Formula & Space group & System & Theory & Remark & Isotropic ¹⁹⁷Au hyperfine coupling a [MHz] & Axial ¹⁹⁷Au hyperfine coupling b (A∥ = a + 2b) [MHz] \\
\hline
diamond cubic silicon & #227 & $\mathrm{Au_{Si}}$, charge 0, spin 1/2, about C1 symmetry, nucleus: Au with 4 Si at 2.38 to 2.44 Å, part of the defect, 2.44 Å from the atom with the most spin & r2SCAN on HSE06 geometries & transition-metal guests' couplings missed their lab check; not the lowest state that a search found; the ground state is unsure; the orbital term is left out, and may be large & -44.5 & -17.7 \\
InGaZnO4 & P2/m & Au on Ga's site, Ga and Zn ordered in rows, charge +1, spin 1/2, about Cs symmetry, nucleus: Au with 5 O at 1.98 to 2.24 Å, part of the defect, 2.24 Å from the atom with the most spin & r2SCAN on HSE06 geometries & transition-metal guests' couplings missed their lab check; the orbital term is left out, and may be large & 17.5 & 12.1 \\
monoclinic hafnium oxide & #14 & $\mathrm{Au_{i}}$, charge +2, spin 1/2, about Ci symmetry, nucleus: Au with 4 O at 2.09 to 2.10 Å and 2 Hf at 2.61 Å, part of the defect and with the most spin & DD-PBE0 on HSE06 geometries & transition-metal guests' couplings missed their lab check; this charge is never the stable one; the orbital term is left out, and may be large & -229 & -21.8 \\
wurtzite zinc oxide & #186 & $\mathrm{Au_{Zn}}$, charge +2, spin 1/2, about Cs symmetry, nucleus: Au with 5 O at 2.01 to 2.31 Å, part of the defect, 2.31 Å from the atom with the most spin & r2SCAN on HSE06 geometries & transition-metal guests' couplings missed their lab check; the orbital term is left out, and may be large & 12.6 & 8.27 \\